Computed values

One Xe atom in organosilica glass (SiCOH) with Si:CH3 = 3:2 (model composition Si₂₇C₁₈O₄₅H₅₄) (at the limiting aperture of a single model cell, centered 2.39 Å from the closest atom of the undeformed glass, with a nearest contact of 2.91 Å from diffusant Xe to network H) was studied in r2SCAN+rVV10 (remark: the glass is a bond-switching model), where its length of the diffusive jump over the energy barrier equals 5.7 Å, its greatest start-to-end displacement of an atom of the glass matrix in the activated hop equals 1.6 Å, its E_m of that single hop from its higher-energy site (coarser settings) equals 0.33 eV and its single-hop migration barrier from the deeper site (coarser settings) equals 0.64 eV.
Within transition-state theory on r2SCAN+rVV10, one Cl2 molecule in PSG with a cation fraction P/(P + Si) of 1/9 (model Si₃₂P₄O₇₄) (remark: not checked against measurements; the glass is a bond-switching model; uncertain by an order of magnitude or more; a real film may be far more permeable; in some cells what the saddle joins is unconfirmed, or the top is approximate, as no saddle converged, or the gas only turns or shifts at the saddle) is found to have a dilute-gas permeability at 25 °C (log10 of the value in mol/(m s Pa), median of 5 cells) of -41.5, a dilute-gas permeability at 200 °C (log10 of the value in mol/(m s Pa), median of 5 cells) of -32.1, a dilute-gas permeability at 400 °C (log10 of the value in mol/(m s Pa), median of 5 cells) of -27.2 and a dilute-gas permeability at 900 °C (log10 of the value in mol/(m s Pa), median of 5 cells) of -22.2.
Within harmonic transition-state theory on r2SCAN+rVV10//rev-vdW-DF2, the reaction Mo(HCl)(NH)Cl4* → Mo(NH)Cl4* + HCl* on Mo/N-terminated β-Mo2N(001) (remark: the same calculation in rev-vdW-DF2 missed its lab check on barriers; may include the slab's own magnetism) is found to have a log10 k_fwd (s⁻¹) at 200 °C of 2.5, a log10 k_fwd (s⁻¹) at 300 °C of 4.2 and a log10 k_fwd (s⁻¹) at 400 °C of 5.4.
Within scalar-relativistic LDA, a neutral Pt atom interacting with a neutral Pb atom in vacuum (lowest unrestricted SCF solution located) (remark: unlike r2SCAN's) is found to have a 2M_S at R = 0.5 Å of 2 and a 2M_S at R = 1.5 Å of 0.00.
Co substituting for Al at the (101)[010] symmetric tilt grain boundary in θ-CuAl2 (1.08 solute atoms per nm²) was studied in LDA + Landauer transport (remark: the same calculation in r2SCAN missed its lab check on pure metals' clean boundaries; a lower structure of the clean boundary exists; what a magnetic solute adds depends strongly on the functional; the functionals differ on the solute's moment; may not be converged; its magnetic state is unsure), where its specific resistance of the spin-up channel equals 1.34 fΩ m² and its spin-resolved specific resistance (spin down) equals 1.34 fΩ m².
the reaction Ni(tmeda)* + O* → Ni(CH3N(CH3)CH2CHN(CH3)CH3)* + OH* on Ni(111) (tmeda: tetramethylethylenediamine) was studied in RPBE//rev-vdW-DF2 (remark: a lower minimum lies just before the saddle), where its E_TS − E_IS, with the reactants adsorbed separately as the initial state equals 1.85 eV.
Within RPBE//rev-vdW-DF2, the reaction Ru(EtCp)(dmpd)* → Ru(EtCp)* + dmpd* on Ru(0001) precovered with 1.3 (EtCp) per nm² (1.59 nm² cell, dmpd: 2,4-dimethylpentadienyl) (remark: only an estimate, as no saddle converged; the clean surface's value is doubtful; it binds differently on the clean surface) is found to have a difference in gas-referenced transition-state energy between the covered and clean surfaces (covered − clean) of 2.00 eV.
Within LAK, Ti₆Ge₅ (Ibam, orthorhombic) (r²SCAN geometry, c < a < b setting) is found to have a ballistic conductance per unit area across the (111) plane of 0.408 ×10¹⁵ S/m².